First-principles data

Calculations on monoclinic C4 Cr2 Mo1 Ta1 (P2/m, monoclinic) with MACE-MPA-0 (machine-learned potential) yield a formation energy per atom of -0.04 eV per atom.

Calculations on tetragonal Ag1 Cd1 In1 Se4 Si1 (I-4, tetragonal) with PET-OMat-S (machine-learned potential) yield a formation energy per atom of -0.26 eV per atom.

With HSE06, we obtain for Ta2Re (I4/mmm) a formation energy per atom of -0.49 eV per atom.

Calculations on orthorhombic Al1 V2 (Cmcm, orthorhombic) with PET-OMat-S (machine-learned potential) yield a formation energy per atom of -0.15 eV per atom.

Calculations on paraelectric LiTaO3 with r2SCAN yield a formation energy per atom of -2.93 eV per atom. When LiTaO3 (hexagonal, R3c) is measured, the formation enthalpy is -1419.2 kJ/mol (298 K).

Calculations on monoclinic Ag1 Cu1 Ga4 Pt2 (Pm, monoclinic) with MACE-MPA-0 (machine-learned potential) yield a formation energy per atom of -0.34 eV per atom.

With optPBE-vdW, we obtain for rhombohedral O8 Sb1 V3 Zn2 (R-3m, rhombohedral) (remark: not the ground state) a formation energy per atom of -1.96 eV per atom.

With PBEsol, we obtain for hexagonal Hf1 Sc1 Zr6 (P-6m2, hexagonal) a formation energy per atom of -0.02 eV per atom.